Simulation summary

| Formula | Symmetry | Case | lab value | Functional | Remark | Result |
|---|---|---|---|---|---|---|
| Sr2ZnReO6 | Fm-3m | - | - | WC | - | electronic DOS in a window of about ±0.2 eV centered on the Fermi energy 0.424 states/eV per atom; near-EF spin polarization 83.46 %; largest atomic spin magnetic moment 0.538 μ_B |
| ordered NiGe0.5Si0.5 | P21/m | +2% uniaxial strain along [010] | - | DFT (PBE) | - | electronic DOS in a window of about ±0.2 eV centered on the Fermi energy 0.300 states/eV per atom; E_strain 1.676 meV/atom; axial stress under uniaxial loading (tensile positive) 1.832 GPa |
| NiCoB2 | P21/m | - | - | SCAN | - | electronic DOS in a window of about ±0.2 eV centered on the Fermi energy 0.472 states/eV per atom |
| A15 Nb3Pt | Pm-3n | +2% biaxial strain in the (001) plane | - | LAK | - | electronic DOS in a window of about ±0.2 eV centered on the Fermi energy 1.179 states/eV per atom |
| ZrSi3C2Ge2 | Amm2 | - | - | r2SCAN meta-GGA | - | electronic DOS in a window of about ±0.2 eV centered on the Fermi energy 0.209 states/eV per atom |
| NbMoB4 | Pmmm | - | - | DFT (PBEsol) | - | electronic DOS in a window of about ±0.2 eV centered on the Fermi energy 0.406 states/eV per atom |
| rubidium antimonide RbSb2 | Fd-3m | - | - | DFT (PBEsol) | doubtful | electronic DOS in a window of about ±0.2 eV centered on the Fermi energy 0.894 states/eV per atom |
| Ni-Ag compound NiAg | R-3m | at 1.5 GPa | - | DFT (PBE) | doubtful | electronic DOS in a window of about ±0.2 eV centered on the Fermi energy 1.089 states/eV per atom; near-EF spin polarization -57.78 % |
| MgSc2Ga2 | P4/mbm | +1.5% biaxial strain in the (001) plane | - | SCAN | - | electronic DOS in a window of about ±0.2 eV centered on the Fermi energy 0.693 states/eV per atom; mean in-plane stress σ∥ (positive = tensile) 0.760 GPa |
| ordered Cd0.4Zn0.6O | Immm | at 4 GPa | - | DFT (PBE) | doubtful | electronic DOS in a window of about ±0.2 eV centered on the Fermi energy 0.056 states/eV per atom |
| ordered HfSi0.75Ge0.25 | P2/m | - | - | DFT (PBE) | - | electronic DOS in a window of about ±0.2 eV centered on the Fermi energy 0.450 states/eV per atom |
| Ga4N3As | Pmm2 | +2.25% shear strain between [010] and [100] | - | DFT-LDA | - | electronic DOS in a window of about ±0.2 eV centered on the Fermi energy 0.088 states/eV per atom |
| Pd-Au-Pb compound PdAuPb8 | C222 | - | - | DFT (PBEsol) | doubtful | electronic DOS in a window of about ±0.2 eV centered on the Fermi energy 0.559 states/eV per atom |
| Os | P63/mmc | -2% uniaxial strain along [11-20] | - | DFT (PBE) | - | electronic DOS in a window of about ±0.2 eV centered on the Fermi energy 0.574 states/eV per atom; Fermi velocity averaged over the Fermi surface 8.031 10⁵ m/s |
| ordered Hf0.5Zr0.5S2 | R-3m | at 6 GPa | - | revTPSS | - | electronic DOS in a window of about ±0.2 eV centered on the Fermi energy 0.199 states/eV per atom |
| ZrTaSiGe | Pmm2 | at 8 GPa | - | DFT (PBE) | - | electronic DOS in a window of about ±0.2 eV centered on the Fermi energy 0.429 states/eV per atom |
| Mg-Ag compound MgAg | R-3m | - | - | PBEsol+SOC | - | electronic DOS in a window of about ±0.2 eV centered on the Fermi energy 0.319 states/eV per atom |
| cadmium tin oxide CdSnO2 | P4/mmm | - | - | LAK | - | electronic DOS in a window of about ±0.2 eV centered on the Fermi energy 0.092 states/eV per atom |
| tellurium (Te) | Pm-3m | - | - | DFT (PBE) | - | electronic DOS in a window of about ±0.2 eV centered on the Fermi energy 0.581 states/eV per atom; Fermi velocity averaged over the Fermi surface 15.46 10⁵ m/s; elastic stiffness coefficient c44 3.38 GPa |
| IrPt7 | Cmmm | - | - | DFT (PBE) | - | electronic DOS in a window of about ±0.2 eV centered on the Fermi energy 1.637 states/eV per atom |
| NbAs | P63mc | - | - | r2SCAN meta-GGA | doubtful | electronic DOS in a window of about ±0.2 eV centered on the Fermi energy 0.487 states/eV per atom |
| Ti2InC MAX phase | - | - | - | r2SCAN meta-GGA | - | electronic DOS in a window of about ±0.2 eV centered on the Fermi energy 0.284 states/eV per atom |
| antiperovskite Mn3ZnC | Pm-3m | - | ordered moment = 1.6 μB (cubic, for Mn, ferromagnetic cubic phase, between 233 K and 380 K) | PW91 | - | electronic DOS in a window of about ±0.2 eV centered on the Fermi energy 0.649 states/eV per atom; near-EF spin polarization -34.31 %; largest atomic spin magnetic moment 2.215 μ_B |
| Sc3CoB2C2 | Imm2 | +0.5% biaxial strain in the (010) plane | - | DFT (PBEsol) | - | electronic DOS in a window of about ±0.2 eV centered on the Fermi energy 0.645 states/eV per atom; E_strain 0.404 meV/atom; mean in-plane stress σ∥ (positive = tensile) 1.165 GPa |
| BaCaRu2O6 | I-42m | on the lattice of SrCaRu2O6 | - | optB88-vdW | - | electronic DOS in a window of about ±0.2 eV centered on the Fermi energy 0.538 states/eV per atom; near-EF spin polarization -19.06 %; largest atomic spin magnetic moment 1.132 μ_B |
| 1T-TiSe2 | P-3m1 | - | - | r2SCAN+rVV10 | - | electronic DOS in a window of about ±0.2 eV centered on the Fermi energy 0.199 states/eV per atom; Fermi velocity averaged over the Fermi surface 3.448 10⁵ m/s |
| osmium lithium silicide Os4Li3Si3 | C2/m | - | - | revTPSS | doubtful: the average over energy may be far from the value at the Fermi level itself, and can even change the other way | electronic DOS in a window of about ±0.2 eV centered on the Fermi energy 0.544 states/eV per atom |
| manganese cobalt copper germanide Mn2CoCuGe2 | P-6m2 | - | - | DFT (PBEsol) | - | electronic DOS in a window of about ±0.2 eV centered on the Fermi energy 0.689 states/eV per atom; near-EF spin polarization -11.48 %; largest atomic spin magnetic moment 2.434 μ_B |
| MnCoSb2As2 | Pm | at 12 GPa | - | r2SCAN meta-GGA | - | electronic DOS in a window of about ±0.2 eV centered on the Fermi energy 0.388 states/eV per atom; near-EF spin polarization -43.89 %; largest atomic spin magnetic moment 2.177 μ_B |
| NbWTe4 | - | sheet | - | BLYP | - | electronic DOS in a window of about ±0.2 eV centered on the Fermi energy 0.667 states/eV per atom |
| NbMoN2 | P-3m1 | at 10 GPa | - | DFT-LDA | - | electronic DOS in a window of about ±0.2 eV centered on the Fermi energy 0.339 states/eV per atom |
| Na3Zr3In2C2 | P-4m2 | - | - | DFT (PBEsol) | - | electronic DOS in a window of about ±0.2 eV centered on the Fermi energy 0.563 states/eV per atom |